DFT results

- alpha-quartz SiO2 [P3221], Te on O's site, net spin 2 μB at charge +2 and 1 μB at charge +1, in a metastable form at charge +1: r2SCAN (remark: one vibration describes it poorly; such values missed their lab check) ħω_eff, charge state q = +2, along the +2/+1 configuration coordinate 50 meV, Huang–Rhys factor S for relaxation in charge state +1 from the geometry of charge state +2 38, ħω_eff, charge state q = +1, along the +2/+1 configuration coordinate 35 meV
- the gas-phase dissociative electron attachment e⁻ + IrCp(cod) → IrCp⁻ + cod, cod: 1,5-cyclooctadiene: PBE0-D3(BJ)//ωB97X-D3(BJ) (remark: not checked against measurements) thermochemical threshold E$_{th}$(0 K) 4.21 eV
- hexagonal AlN [P6$_3$mc, no. 186], substitutional Zn solute on the Al site at the (0001) growth fault (I1), charge -1: r2SCAN (remark: not checked against measurements) dopant segregation energy at the site closest to the fault plane, taken from the side of the polar fault with the lower dopant energy, negative values meaning segregation is favored 0.173 eV, minimum segregation energy over sites near the planar fault, for the side of the polar fault on which the defect has the lower energy, negative if bound to the fault -0.025 eV
- gas-phase reaction MoO2Br2 + B(OH)(OSiH3)2 → MoO2(OB(OSiH3)2)Br + HBr, second reactant: a molecular model of boron's hydroxyl; surface modeled: silica: ωB97X-D3(BJ) r_Mo–O (new bond in product 1) 1.89 Å, Mayer's bond order for the new molybdenum-oxygen bond in the first-listed product 0.81, partial atomic charge (Hirshfeld) on Mo in product 1 0.94 e, r_H–Br (new bond in product 2) 1.42 Å, MBO(H–Br) for the new bond in the second product 0.99
- O at an interstitial site in amorphous In-Ga-Zn oxide (In:Ga:Zn = 1:4:1 at. ratio), at a site where it rests at charge 0 as a peroxide ion, with O bonded to In at 2.19 Å, In at 2.19 Å, and O bonded to Ga at 1.87 Å, In at 2.27 Å: HSE06 (relaxed in HSE06) (remark: a learned potential made the glass; not checked against measurements, and a related check on crystals missed; one site in one model; includes a lasting rearrangement of the glass) trap level E$_t$ − E$_v$ (0/-2) 1.48 eV
- freestanding HfO$_2$ membrane with (210) faces and 8 cation layers, derived from the antipolar orthorhombic Pbca polymorph, indexed on a 10.0 × 5.2 × 5.0 Å cell, bare: r2SCAN+rVV10 (remark: not checked against measurements) average nearest-neighbour bond length in cation plane 1 counted inwards from the surface (mean of upper and lower faces) 2.061 Å, average nearest-neighbour bond length in cation plane 2 counted inwards from the surface (mean of upper and lower faces) 2.128 Å, average nearest-neighbour bond length in cation plane 3 counted inwards from the surface (mean of upper and lower faces) 2.127 Å, average nearest-neighbour bond length in cation plane 4 counted inwards from the surface (mean of upper and lower faces) 2.132 Å
- H solute at the Σ11 (113)/[1$\bar{1}$0] symmetrical tilt grain boundary of bcc Mo, one solute atom per 0.99 nm²: PBEsol (remark: the same calculation in r2SCAN missed its lab check) energy change on moving the solute from an interstitial site in bulk Mo to the most stable segregation site -1.00 eV
- m-ZrO$_2$, $\mathrm{Ca_{Zr}}$ defect, in its lowest form at each charge: HSE06 (remark: a doubtful state; not checked against measurements) V$_{rel}$ (q = 0) 4.9 Å3, rate of change of formation energy with (001) in-plane biaxial tensile strain at charge 0 -132 meV/%, formation energy change per unit tensile strain under [100] uniaxial stress, defect charge 0 -39 meV/%
- H at an interstitial site in amorphous In-Ga-Zn oxide (In:Ga:Zn = 3:1:2 at. ratio), 168-atom sample no. 5, Fermi level at the conduction band minimum, against ½H2: HISS (remark: a learned potential made the glass; not checked against measurements) formation energy at the most stable site in charge state +1 -0.70 eV, formation energy at the energetically preferred site for net charge -1, taking only the hydride form for the -1 state 0.61 eV, formation energy at the energetically preferred site for a hydroxyl beside a pair of trapped electrons, net charge -1 0.48 eV
- adsorbate-free Al$_{0.5}$Ga$_{0.5}$N(10$\bar{1}$0), reaction NH3(g) → NH2* + H* (dissociative adsorption; NH2 goes to the Ga atom and H to the N atom) at two bonded surface atoms (bare Ga and bare N), 1.27 nm² cell: r2SCAN+rVV10 (remark: one random arrangement of the alloy) Bader charge on the reacting Ga atom in the transition state 1.68 e, Bader charge on the reacting H atom in the transition state 0.49 e
- Ir(111) surface with a 1/4 ML (2×2) oxygen overlayer in fcc hollow sites, Cl atom (bonded to B, and to Ir of the surface; one of 2 alike) of intact adsorbed BCl3, coverage 0.98 per nm²: r2SCAN ΔSCF on r2SCAN+rVV10 geometries (remark: its lab check passed, but had no case like this; partly dissociated, with a bond stretched by over 18%; a bond of the surface opens) Cl 2p3/2 binding energy (referenced to the Fermi level, calibrated to one measured line) 198.07 eV
- the gas-phase reaction Sn(tBu)(NMe2)3 + NH3 → Sn(tBu)(NH2)(NMe2)2 + HNMe2: CCSD(T)//PBE0-D3(BJ) (remark: not checked against measurements; the barrier from the reactants' complex may be much higher) ΔH‡ (298 K), one step, relative to separated reactants 44.5 kJ/mol
- Pca2₁ HfO$_2$ with 6.25% La on cation sites, compensated by vacancies on 1.56% of O sites, (001) film at -3% biaxial strain, one quasi-random Hf30La2O63 cell, single domain, axis 1 the long one and 3 along the polarization as counted from fluorite: r2SCAN (remark: not checked against measurements) elastic stiffness coefficient c44 (Voigt notation) 93 GPa, elastic stiffness coefficient c55 (Voigt notation) 95 GPa, elastic stiffness coefficient c66 (Voigt notation) 140 GPa
- an isolated pair of neutral He and Fe atoms, lowest electronic state found, spin-unrestricted: scalar-relativistic r2SCAN N↑ − N↓ at 1.5 Å separation 4, N↑ − N↓ at 1.6 Å separation 4, N↑ − N↓ at 1.8 Å separation 4, N↑ − N↓ at 2 Å separation 4, N↑ − N↓ at 2.2 Å separation 4, N↑ − N↓ at 2.4 Å separation 4
- [Zn(NH$_3$)$_3$(H$_2$O)$_3$]2+ (solvent: water), distorted octahedral, singlet: B3LYP-D4/C-PCM with no outer waters highest vibrational wavenumber in the harmonic approximation 3836 cm^-1
- substitutional H on the O site in the W(110)/m-HfO$_2$(010)/W(110) metal–insulator–metal stack, 1.5 Å from the electrode's outer plane at interface 1, at a site bonded to 1 Hf + 2 W, 9.4×10¹³ per cm²: LAK (remark: one site in one model; includes another atom's leaving its site; only its sign was checked against measurements) change in electron barrier height, ΔΦ$_B$,n (positive = higher EWF) -0.02 eV
- electron-impact ion-pair formation from gas-phase BCl$_2$(AsH$_3$) producing BCl$_2$⁻ and AsH$_3$⁺: r2SCAN-D4//ωB97X-D3(BJ) (remark: not checked against measurements) thermochemical threshold E$_{th}$(0 K) 9.09 eV
- gaseous MgClI⁺, doublet, cation of: chloroiodomagnesium: ωB97X-D3(BJ) zero-point vibrational energy 0.053 eV
- product complex of the gas-phase silylation Ru(CH3)Cp(CO)2 + SiH4 → Ru(SiH3)(CH3)(CO)2 + CpH, singlet: r2SCAN-D4//ωB97X-D3(BJ) (remark: not checked against measurements) enthalpy at 298 K with respect to the infinitely separated reactants 44.1 kJ/mol
- gaseous RuF2Cl⁺, quintet, cation of: chlorodifluororuthenium: ωB97M-V//ωB97X-D3(BJ) (remark: a ground state's spin is unsure) electronic energy of the triplet state with respect to the quintet state 0.03 eV
- bare Cu(111), reaction Ru(EtCp)2 → C14H17Ru* + H* (by C-H scission; Ru(EtCp)2 = bis(ethylcyclopentadienyl)ruthenium) at a full inhibitor layer of 3-hexyne (bound by hexyne → C6H9* + ½ H2; 2.7 per nm²), less one molecule per cell,, 1.48 nm² cell, gas at 10 Pa: transition-state theory on rev-vdW-DF2//r2SCAN+rVV10 (remark: not checked against measurements; the inhibitors move aside, over an unknown barrier; with estimated vibrations) Arrhenius E$_a$ of the reaction from the adsorbed state at 250 °C 1.58 eV, log10 k$_{fwd}$ (k$_{fwd}$ in s⁻¹, adsorbed reactant) at 250 °C -1.3, log k$_b$ (base 10, backward reaction, s⁻¹) at 250 °C 5.0, log10 of the reactive sticking probability at 250 °C -12.1
- one N atom replacing one O atom in amorphous In-Ga-Zn oxide (In:Ga:Zn atomic ratio 5:1:3), at an O site originally bonded to Zn at 2.06 Å, In at 2.09 Å, In at 2.12 Å, In at 2.46 Å, Fermi level at the conduction band minimum, against ½N2 and ½O2: r2SCAN (remark: a learned potential made the glass; not checked against measurements, and a related check on crystals missed; one site in one model) defect formation energy E^f[X^q] for q = +1 5.22 eV, defect formation energy E^f[X^q] for q = -1 4.43 eV
- the aqueous cleavage of the Si-O bond of Si(OH)3-OGe(OH)3 (a cluster model of SiGe's oxide) by HF, 3 further explicit waters, etchant at 1 mol/L, associative path: r2SCAN-D4/SMD//B3LYP-D4 (remark: this method missed its lab check) Gibbs free energy of association of the separated reactants into the reactant complex at 25 °C 3.5 kJ/mol, free energy of TS1 (Si–F formation with H transfer) relative to the isolated reactants at 25 °C 41.4 kJ/mol, G(first intermediate, adduct) − G(separated reactants) at 25 °C 21.1 kJ/mol, relative free energy of the second transition structure (H transfer) at 25 °C, with the sum of the isolated reactants set to zero 20.4 kJ/mol, G(INT2, adduct) − G(separated reactants) at 25 °C 18.7 kJ/mol, Gibbs free energy of TS3 (Si-O bond cleavage) relative to the separated reactants at 25 °C 23.0 kJ/mol
- trigonal Ta$_2$N [P$\bar{3}$1m, no. 162], Co diffusing by the vacancy mechanism, on Ta's site, paired with a vacancy of Ta: r2SCAN (remark: not checked against measurements) binding energy of the solute–vacancy pair (positive values mean binding) 0.33 eV
- one Cl atom replacing one O atom in amorphous In-Ga-Zn oxide (In:Ga:Zn atomic ratio 1:3:2), at an O site originally bonded to Ga at 1.85 Å, In at 2.09 Å, In at 2.09 Å: DD-PBE0 (remark: a learned potential made the glass; not checked against measurements; one site in one model) trap depth E$_c$ − E$_t$ (+1/-1) 0.14 eV
- gaseous TaF4(OtBu), name: (tert-butoxo)tetrafluorotantalum: ωB97M-V without VV10//ωB97X-D3(BJ) permanent dipole moment 4.65 D
- the fourth intermediate in the aqueous cleavage of the Si-O bond of SiF3-OSi(OH)3 (a cluster model of SiO2) by NH3, 3 further explicit waters, etchant at 1 mol/L, associative path; at this point: adduct: B3LYP-D4/C-PCM Si–O distance to the leaving group 1.947 Å, length of the new Si-N bond 1.946 Å, bond angle between the newly attached and departing groups 85 deg
- the gas-phase dissociative ionization e⁻ + ZnCl2(PH3) → ZnCl2 + PH3⁺ + 2 e⁻: CCSD(T)//ωB97X-D3(BJ) (remark: not checked against measurements) thermochemical threshold E$_{th}$(0 K) 10.20 eV
- half-Heusler HfRuSb, r2SCAN structure: PBEsol + Boltzmann transport with a constant mean free path (remark: not checked against measurements) transverse ordinary magnetoresistance Δρ/ρ$_0$ (three-axis mean, B × mean free path = 100 T·nm) 0.56 %, transverse ordinary magnetoresistance Δρ/ρ$_0$ (three-axis mean, B × mean free path = 1000 T·nm) 21 %, three-axis-averaged longitudinal orbital magnetoresistance at Bλ = 100 T·nm 0.42 %, three-axis-averaged longitudinal orbital magnetoresistance at Bλ = 1000 T·nm 15 %
- TiN(111)/o-Hf$_{0.5}$Zr$_{0.5}$O$_2$/TiN(111) capacitor with 5.6 excess O atoms/nm², added C atom (bonded to 3 Ti at 2.09 to 2.17 Å and 2 Zr at 2.17 to 2.82 Å; 1.4 Å outside the electrode's outer plane that the polarization points away from) at C on O's site (1.4 Å outside the electrode's outer plane that the polarization points away from) in a stack: r2SCAN ΔSCF (remark: atoms' shifts narrowly missed their lab check; one small model of the interface; the oxide has a head-to-head domain wall; the oxide's binding energies are probably too high) C 1s binding energy relative to the Fermi level, calibrated to one measured line 282.08 eV
- amorphous indium gallium zinc oxide with an atomic ratio of In:Ga:Zn = 10:1:1, O atom (bonded to 2 In and 1 Ga at 1.89 to 2.12 Å), defect-free, quenched sample 3: HSE06 on r2SCAN geometries (remark: such values missed their lab check; a learned potential made the glass) oxygen-17 quadrupolar coupling C_Q 4.58 MHz
- H$_2$PO$_4$⁻-assisted hydrolysis of the Si–N bond in Si(OH)$_3$-NH$_2$ (a silicon nitride cluster model) in aqueous solution, 3 further explicit waters, etchant at 1 mol/L, associative path: ωB97M-V/SMD//B3LYP-D4 (remark: this method missed its lab check) electronic energy change on forming the reactant complex from the isolated reactants -55.7 kJ/mol, ΔE$_{elec}$ of TS1 (Si–O formation, 2 H transfers) vs. separated reactants -36.9 kJ/mol, adduct-intermediate electronic energy measured from the reactants at infinite separation -87.3 kJ/mol, TS2 electronic energy (Si-N bond breaks, vs. free reactants) -69.6 kJ/mol, electronic energy ΔE of the product complex referenced to the free reactants -119.7 kJ/mol